PBE0-D3(BJ)//ωB97X-D3(BJ) predicts that the precursor complex in the gas-phase ligand metathesis of CuCl with AlH(CH3)2 giving CuH and Al(CH3)2Cl (2S+1 = 1) (remark: not checked against measurements) has a ΔH_298 with respect to the isolated reactants of -153.1 kJ mol⁻¹. ωB97M-V//ωB97X-D3(BJ) predicts that the reactant complex (RC) for the ligand-exchange reaction ScCl3 + SiH3N(CH3)2 → Sc(N(CH3)2)Cl2 + SiH3Cl in the gas phase (2S+1 = 1) (remark: not checked against measurements) has a ΔH_298 with respect to the isolated reactants of -154.0 kJ mol⁻¹. PBE0-D3(BJ)//ωB97X-D3(BJ) gives a ligand-exchange intermediate for TiCl4(g) + Al(CH3)3(g) → Ti(CH3)Cl3(g) + Al(CH3)2Cl(g) (singlet, both breaking and forming bonds present) (remark: not checked against measurements) a ΔH_298 with respect to the isolated reactants of -37.1 kJ mol⁻¹. ωB97M-V//ωB97X-D3(BJ) gives the reactant complex of the gas-phase reaction Hf(CH3O)3Cp + cyclo[OSiH2OSiH2] → Hf(OSiH2OSiH2OCH3)(CH3O)2Cp (singlet; second reactant: a molecular model of a siloxane ring of two Si; surface modeled: silica) (remark: not checked against measurements) a ΔH_298 with respect to the isolated reactants of -57.7 kJ mol⁻¹. ωB97M-V//ωB97X-D3(BJ) predicts that the reactant complex of the gas-phase protolysis MoO2Br2 + (CH3)2NNH2 → MoO2(CH3N(CH3)NH)Br + HBr (2S+1 = 1) (remark: not checked against measurements) has a ΔH_298 with respect to the isolated reactants of -83.9 kJ mol⁻¹. PW6B95-D3(BJ)//ωB97X-D3(BJ) gives an intermediate of the gas-phase oxidative addition Ru(dmbd)(CO)2 + H2 → RuH2(dmbd)(CO)2 (singlet, with both the old and the new bonds; dmbd: 2,3-dimethylbutadiene) (remark: not checked against measurements) a ΔH_298 with respect to the isolated reactants of -62.8 kJ mol⁻¹. PBE0-D3(BJ)//ωB97X-D3(BJ) gives the precursor complex in the gas-phase ligand metathesis of ScCl3 with SiH2Cl2 giving ScHCl2 and SiHCl3 (2S+1 = 1) (remark: not checked against measurements) a ΔH_298 with respect to the isolated reactants of -66.8 kJ mol⁻¹. PBE0-D3(BJ)//ωB97X-D3(BJ) gives the precursor complex in the gas-phase ligand metathesis of Ta(CH3)3Cl2 with BH3 giving TaH(CH3)2Cl2 and BH2CH3 (2S+1 = 1) (remark: not checked against measurements) a ΔH_298 with respect to the isolated reactants of -70.2 kJ mol⁻¹. ωB97M-V//ωB97X-D3(BJ) gives the product complex for the gas-phase ligand-exchange reaction NbF5 + SiH(CH3)3 → NbHF4 + SiF(CH3)3 (2S+1 = 1) (remark: not checked against measurements) a ΔH_298 with respect to the isolated reactants of -37.4 kJ mol⁻¹. r²SCAN-D4//ωB97X-D3(BJ) predicts that the initial complex formed between Co(CO)2(NO) and SiH2Cl2 in the gas phase before the oxidative-addition step that yields CoH(SiHCl2)(CO)2(NO) (2S+1 = 1) (remark: not checked against measurements; spin-contaminated) has a ΔH_298 with respect to the isolated reactants of -46.0 kJ mol⁻¹. r²SCAN-D4//ωB97X-D3(BJ) predicts that the product complex for the gas-phase ligand-exchange reaction WO2Cl2 + Zn(C2H5)2 → WO2(C2H5)Cl + Zn(C2H5)Cl (2S+1 = 1) (remark: not checked against measurements) has a ΔH_298 with respect to the isolated reactants of -109.3 kJ mol⁻¹. ωB97M-V//ωB97X-D3(BJ) gives the pre-addition complex of MoO2I2 with N2H4 en route to MoO(NH2NH)(OH)I2 in the gas phase (2S+1 = 1) (remark: not checked against measurements) a ΔH_298 with respect to the isolated reactants of -77.8 kJ mol⁻¹. r²SCAN-D4//ωB97X-D3(BJ) gives the reactant complex of the gas-phase abstraction Zn(C2H5)2 + CH3 → Zn(CH3CH)(C2H5) + CH4 (doublet) (remark: not checked against measurements) a ΔH_298 with respect to the isolated reactants of -18.2 kJ mol⁻¹. PW6B95-D3(BJ)//ωB97X-D3(BJ) predicts that the pre-reactive complex in the gas-phase insertion reaction of WO2Cl2 with SiF2 to give WO2(SiClF2)Cl (2S+1 = 1) (remark: not checked against measurements) has a ΔH_298 with respect to the isolated reactants of -47.8 kJ mol⁻¹. PBE0-D3(BJ)//ωB97X-D3(BJ) gives an intermediate in the oxidative addition reaction Ni(CO)3 + SiH2Cl2 → Ni(SiH2Cl)Cl(CO)3 in the gas phase (off-pathway species, S = 0, with both reactant-side and product-side bonds) (remark: not checked against measurements) a ΔH_298 with respect to the isolated reactants of 29.6 kJ mol⁻¹. r²SCAN-D4//ωB97X-D3(BJ) gives the reactant complex of the gas-phase ligand exchange Ir(acac)(cod) + AlH3 → IrH(cod) + AlH2(acac) (singlet; acac: acetylacetonate, cod: 1,5-cyclooctadiene) (remark: not checked against measurements) a ΔH_298 with respect to the isolated reactants of -79.8 kJ mol⁻¹. ωB97M-V//ωB97X-D3(BJ) gives the product complex of the gas-phase oxygen transfer RhCl(PF3) + N2O → RhOCl(PF3) + N2 (S = 1) (remark: not checked against measurements) a ΔH_298 with respect to the isolated reactants of -185.0 kJ mol⁻¹. PBE0-D3(BJ)//ωB97X-D3(BJ) predicts that an intermediate local minimum on the PES of the gas-phase insertion MoO2Br2 + SiH2 → MoO2(SiH2Br)Br (singlet, both breaking and forming bonds present) (remark: not checked against measurements) has a ΔH_298 with respect to the isolated reactants of -202.1 kJ mol⁻¹. ωB97M-V//ωB97X-D3(BJ) gives the pre-reactive complex in the gas-phase insertion reaction of MoOCl4 with SiH2 to give MoO(SiH2Cl)Cl3 (2S+1 = 1) (remark: not checked against measurements) a ΔH_298 with respect to the isolated reactants of -85.3 kJ mol⁻¹. PBE0-D3(BJ)//ωB97X-D3(BJ) predicts that a ligand-exchange intermediate for MoO2I2(g) + Al(CH3)2Cl(g) → MoO2ClI(g) + Al(CH3)2I(g) (singlet, both breaking and forming bonds present) (remark: not checked against measurements) has a ΔH_298 with respect to the isolated reactants of -41.9 kJ mol⁻¹. ωB97M-V//ωB97X-D3(BJ) gives the reactant complex of the gas-phase ligand exchange RhF6 + Si2H6 → RhHF5 + SiH3SiH2F (quartet) (remark: not checked against measurements) a ΔH_298 with respect to the isolated reactants of -254.9 kJ mol⁻¹. ωB97M-V//ωB97X-D3(BJ) (ωB97X-V for some structures) predicts that the product complex for the gas-phase ligand-exchange reaction WCl5 + AlH3 → WHCl4 + AlH2Cl (multiplicity = 2) (remark: not checked against measurements; strong spin-orbit coupling is left out) has a ΔH_298 with respect to the isolated reactants of -238.1 kJ mol⁻¹. r²SCAN-D4//ωB97X-D3(BJ) predicts that the gas-phase complex formed between WCl5 and (CH3)2NNH2 before protolysis releases HCl and leaves W(CH3N(CH3)NH)Cl4 (multiplicity = 2) (remark: not checked against measurements; strong spin-orbit coupling is left out) has a ΔH_298 with respect to the isolated reactants of -112.7 kJ mol⁻¹. r²SCAN-D4//ωB97X-D3(BJ) predicts that the reactant complex of the gas-phase reaction HN(CH3)2 + Si(OH)(OSiH3)3 → H2O + Si(OSiH3)3(N(CH3)2) (singlet; second reactant: a molecular model of a lone silanol; surface modeled: silica) (remark: not checked against measurements) has a ΔH_298 with respect to the isolated reactants of -26.3 kJ mol⁻¹. PBE0-D3(BJ)//ωB97X-D3(BJ) predicts that the product complex of the gas-phase oxygen transfer Ir(acac)(CO)2 + N2O → IrO(acac)(CO)2 + N2 (singlet; acac: acetylacetonate) (remark: not checked against measurements; spin-contaminated) has a ΔH_298 with respect to the isolated reactants of 111.4 kJ mol⁻¹. PW6B95-D3(BJ)//ωB97X-D3(BJ) gives a ligand-exchange intermediate for NbCl5(g) + AlH3(g) → NbHCl4(g) + AlH2Cl(g) (singlet, both breaking and forming bonds present) (remark: not checked against measurements) a ΔH_298 with respect to the isolated reactants of -133.7 kJ mol⁻¹. ωB97M-V//ωB97X-D3(BJ) predicts that the pre-reactive complex in the gas-phase insertion reaction of In(CH3)3 with SiH2 to give In(SiH2CH3)(CH3)2 (2S+1 = 1) (remark: not checked against measurements) has a ΔH_298 with respect to the isolated reactants of -29.2 kJ mol⁻¹. PBE0-D3(BJ)//ωB97X-D3(BJ) gives the product complex for the gas-phase ligand-exchange reaction Al(CH3)2Cl + AlH3 → AlH(CH3)2 + AlH2Cl (2S+1 = 1) (remark: not checked against measurements) a ΔH_298 with respect to the isolated reactants of -136.0 kJ mol⁻¹. ωB97M-V//ωB97X-D3(BJ) predicts that the reactant complex of the gas-phase abstraction In(CH3)3 + OH → In(CH2)(CH3)2 + H2O (doublet) (remark: not checked against measurements) has a ΔH_298 with respect to the isolated reactants of -141.1 kJ mol⁻¹. PBE0-D3(BJ)//ωB97X-D3(BJ) predicts that the product complex of the gas-phase silylation CoCp2 + SiH4 → Co(SiH3)Cp + CpH (multiplicity = 2) (remark: not checked against measurements) has a ΔH_298 with respect to the isolated reactants of 37.7 kJ mol⁻¹. r²SCAN-D4//ωB97X-D3(BJ) predicts that the product complex of the gas-phase reaction Al(CH3CH(CH3)O)(CH3)2 + Si(OH)(CH3)(OSiH3)2 → Al(OSi(CH3)(OSiH3)2)(CH3)2 + CH3CH(CH3)OH (singlet; second reactant: a molecular model of a silanol beside a methyl; surface modeled: a low-k organosilicate) (remark: not checked against measurements) has a ΔH_298 with respect to the isolated reactants of -150.7 kJ mol⁻¹. PBE0-D3(BJ)//ωB97X-D3(BJ) gives the entrance-channel complex of the gas-phase HfI4 + SiH(OSiH3)3 → Hf(Si(OSiH3)3)I3 + HI reaction (singlet; second reactant: a molecular model of a hydride; surface modeled: silica) (remark: not checked against measurements) a ΔH_298 with respect to the isolated reactants of -38.6 kJ mol⁻¹.